* ordered Hf0.75Zr0.25O2 [P-42m, no. 111]: BLYP lowest Γ-point phonon frequency excluding acoustic modes (imaginary reported as negative) -50.15 cm⁻¹, mean clamped-ion dielectric constant 5.059, isotropically averaged refractive index n(λ → ∞) 2.249, birefringence (ne − no) -0.150
* LaAgOTe [P3m1, no. 156]: MACE-MPA-0 (machine-learned potential) lowest Γ-point phonon frequency excluding acoustic modes (imaginary reported as negative) 30.74 cm⁻¹
* AgCuSn8 [C222, no. 21]: MACE-MPA-0 (machine-learned potential) lowest Γ-point phonon frequency excluding acoustic modes (imaginary reported as negative) 15.52 cm⁻¹
* ordered HgSe0.5Te0.5 [R3m, no. 160], same cell size and shape as Cd2SeTe: GGA-PBEsol lowest Γ-point phonon frequency excluding acoustic modes (imaginary reported as negative) 18.29 cm⁻¹
* WS2 [P63/mmc], +1% biaxial strain in the (0001) plane: PBE+D3(BJ) lowest Γ-point phonon frequency excluding acoustic modes (imaginary reported as negative) 29.58 cm⁻¹, mean clamped-ion dielectric constant 11.72 [experiment: unstrained WS2 (3R, R3m): electronic permittivity = 6.8 (along c, from reflectance at 0.83 um, at liquid-nitrogen temperature)]
* Zn2SeTe [R3m]: SevenNet-l3i5 (machine-learned potential) lowest Γ-point phonon frequency excluding acoustic modes (imaginary reported as negative) 45.72 cm⁻¹
* PbSi5N8 [R-3m, no. 166], ε_biax = +1.5% in the (0001) plane: GGA-PBEsol lowest Γ-point phonon frequency excluding acoustic modes (imaginary reported as negative) 121.2 cm⁻¹
* InS [R3m, no. 160]: PET-OMat-S+D3(BJ) (machine-learned potential) lowest Γ-point phonon frequency excluding acoustic modes (imaginary reported as negative) 44.26 cm⁻¹
* ordered Sn0.2Si0.8C [P3m1, no. 156], ε_biax = +0.5% in the (11-20) plane: MACE-MPA-0+D3(BJ) (machine-learned potential) lowest Γ-point phonon frequency excluding acoustic modes (imaginary reported as negative) 93.57 cm⁻¹
* InTe [R3m], on the lattice of InSe: r2SCAN+D3(BJ) lowest Γ-point phonon frequency excluding acoustic modes (imaginary reported as negative) 37.10 cm⁻¹
* wurtzite InP, under uniaxial strain of -1.6% in the [1-100] direction: Vashishta (force field) lowest Γ-point phonon frequency excluding acoustic modes (imaginary reported as negative) 75.45 cm⁻¹
* ordered InP0.75As0.25 [Cm, no. 8]: GGA-PBEsol lowest Γ-point phonon frequency excluding acoustic modes (imaginary reported as negative) 46.88 cm⁻¹
* ordered Sc0.5In0.5N [R-3m, no. 166]: GGA-PBE lowest Γ-point phonon frequency excluding acoustic modes (imaginary reported as negative) 124.2 cm⁻¹, mean clamped-ion dielectric constant 9.228, isotropically averaged refractive index n(λ → ∞) 3.038, birefringence (ne − no) -0.071
* CoRuAl2 [P4/mmm, no. 123], under uniaxial strain of +3% in the [001] direction: MACE-MPA-0 (machine-learned potential) lowest Γ-point phonon frequency excluding acoustic modes (imaginary reported as negative) 158.6 cm⁻¹
* BaTiO3 [Amm2], +2% biaxial strain in the (001) plane: GGA-PBEsol lowest Γ-point phonon frequency excluding acoustic modes (imaginary reported as negative) -201.6 cm⁻¹, mean clamped-ion dielectric constant 6.059, isotropically averaged refractive index n(λ → ∞) 2.462 [experiment: unstrained BaTiO3 (P4mm): electronic permittivity = 5.4; unstrained BaTiO3 (orthorhombic, Amm2): refractive index = 2.395 (at 589 nm, least principal value)]
* MoSTe, two-dimensional (2D) nanosheet, -1% in-plane biaxial strain: Stillinger-Weber (force field) lowest Γ-point phonon frequency excluding acoustic modes (imaginary reported as negative) 157.6 cm⁻¹